Computed values

crystal, system, method, remark, result
the reaction NH3* → NH2* + H* on Mo(110) precovered with 1.8 CH2CHCH2 per nm², 1.12 nm² cell, rev-vdW-DF2, this method missed its lab check on clean surfaces' barriers, "forward barrier E_a,fwd, referenced to the adsorbed reactant 0.68 eV; E_a,rev (from separately adsorbed products) 1.66 eV; E_TS(covered) − E_TS(clean), both relative to the gas phase 0.05 eV"
cyclo[C(CHC)CH(O)CHCHCHCH]* → cyclo[C(CHC)CH(O)CHCCHCH]* + H* on Ru(10-11), -, rev-vdW-DF2, this method missed its lab check, "forward barrier E_a,fwd, referenced to the adsorbed reactant 0.63 eV"
reaction CuCl* → Cu* + Cl* on Al-terminated θ-CuAl2(001) precovered with 2.7 Al per nm², supercell area of 1.46 nm², r2SCAN+rVV10//rev-vdW-DF2, the same calculation in rev-vdW-DF2 missed its lab check on clean surfaces' barriers; the surface itself rearranges; an adsorbed state may be short-lived; the saddle has no imaginary mode on a rigid slab, "forward barrier E_a,fwd, referenced to the adsorbed reactant 0.08 eV"
"loss of one H atom from adsorbed CHNHC to the Ir(111) surface, leaving CHNC* and H*", -, optB88-vdW//rev-vdW-DF2, the same calculation in rev-vdW-DF2 missed its lab check, "forward barrier E_a,fwd, referenced to the adsorbed reactant 1.47 eV"